First-principles data

Q: What does HSE06 hybrid DFT give for Mo(V) in L10 VIr [P4/mmm] (on 1 of 16 sublattice sites)?
A: The N(E) within ~0.4 eV of EF is 0.673 states/eV per atom.

Task: estimate the N12 result for Co(Ru) in FeSi-type RuSi (on 1 of 16 sublattice sites).
Answer: M_tot per cell 0.998 μB and highest spin magnetic moment among all atomic sites 0.562 μB

Task: estimate the r²SCAN+SOC result for CuHgSI (010) [Pna2_1] (8.3 Å thick layer) (remark: doubtful: it includes the strain energy of another functional's geometry).
Answer: surface energy σ 0.26 J m⁻²

Q: What does DFT-LDA give for Cd(Cu) in delafossite YCuO2 [R-3m] (on 1 of 7 sublattice sites) (remark: doubtful)?
A: The M_tot per cell is 0.472 μB and the highest spin magnetic moment among all atomic sites is 0.091 μB.

Q: What does HISS give for a (010)-oriented film of La2OS2 (approximately 8 Å thick, indexed in the ordered unit cell, with Te on the outermost S sites)?
A: The calculated lowest direct band-gap energy E_dir is 1.559 eV.

Q: What does DFT (PBEsol) give for TiNi4Cu3 (100) [I4/mmm] (7.3 Å thick layer)?
A: The work function is 4.64 eV.

Task: estimate the HSE06 hybrid DFT result for Nb3Ir4Zn (110) [P4/mmm] (10.1 Å thick layer).
Answer: N(E) within ~0.2 eV of EF 0.683 states/eV per atom

Task: estimate the DFT (PBEsol) result for ordered Hf0.5Ti1.5Mn (101) [P4/mmm] (5.7 Å thick layer) (remark: doubtful).
Answer: ⟨dNN⟩ 2.525 angstrom, slab thickness d between the centres of the outermost atoms 4.498 angstrom and min. internuclear distance 2.383 angstrom